Zr3Ir2PdAl3 (P-62m), (10-10) surface, 6.2 Å film
functional: r2SCAN+SOC
remark: doubtful: it includes the strain energy of another functional's geometry
surface formation energy: 2.26 J m⁻²

Y₃Ge₂ (100) surface (P4/mbm, #127), 11.3 Å film
functional: GAM
remark: doubtful: it includes the strain energy of another functional's geometry
surface formation energy: 1.35 J m⁻²

Sc₆PtTe₂ (10-10) surface (P-62m, #189), 6.7 Å film
functional: r2SCAN+SOC
remark: doubtful: it includes the strain energy of another functional's geometry
surface formation energy: 0.87 J m⁻²

BaNiO2 (Cmcm), (100) surface, 8.4 Å film
functional: rigid-ion Morse (force field)
surface formation energy: 1.60 J m⁻²

CsVCl₆ (110) surface (F-43m, #216), 7.1 Å film
functional: BEEF-vdW
remark: doubtful: it includes the strain energy of another functional's geometry
surface formation energy: 0.10 J m⁻²

GaAlSSe₂ (010) surface (Cc, #9), 23.0 Å film
functional: r2SCAN meta-GGA
surface formation energy: 0.38 J m⁻²

Sn₅HgSe₆ (010) surface (C2/m, #12), 18.8 Å film
functional: r2SCAN meta-GGA
remark: doubtful: it includes the strain energy of another functional's geometry
surface formation energy: 0.28 J m⁻²

Ru₂NiAl₃ (110) surface (P4/mmm, #123), 8.4 Å film
functional: DFT (PBEsol)
surface formation energy: 2.32 J m⁻²

SrSbAsO₆ (11-20) surface (P312, #149), 5.1 Å film
functional: SCAN+rVV10
remark: doubtful: it includes the strain energy of another functional's geometry
surface formation energy: 1.11 J m⁻²

Mg8In3 (C2/m), (110) surface, 8.1 Å film
functional: DFT (PBEsol)
surface formation energy: 0.80 J m⁻²

Ti₃V (110) surface (Cmcm, #63), 10.8 Å film
functional: DFT-LDA
remark: doubtful: it includes the strain energy of another functional's geometry
surface formation energy: 2.24 J m⁻²

Zr3CoGe2 (Pnma), (100) surface, 16.0 Å film
functional: MACE-MPA-0 (machine-learned potential)
surface formation energy: 1.69 J m⁻²